Calculated properties

Calculations on the initial uptake of tricarbonyl(trimethylenemethane)ruthenium after the inhibitor bis(dimethylamino)dimethylsilane (100 Pa; a layer with a one-molecule gap in each cell wherever it stays, which leaves Co(0001) and SiOCH with none) on bare Co(0001) versus methylated amorphous SiO2 (a model of SiOCH), with 2.8 Si-CH3 and 1.4 OH per nm² (precursor at 10 Pa) with transition-state theory on r2SCAN+rVV10 (no better than guessing on published processes) (remark: this method missed its lab check on sticking probabilities; first steps on ideal surfaces, not a film's selectivity; one patch of a glass that a learned potential made; the slab may have a lower form; this approach missed its lab check on selectivity; uptake on Co(0001) may be too high; uptake on SiOCH may be too low) yield a log10 uptake rate on Co(0001) minus log10 uptake rate on SiOCH at 150 °C of 11.0.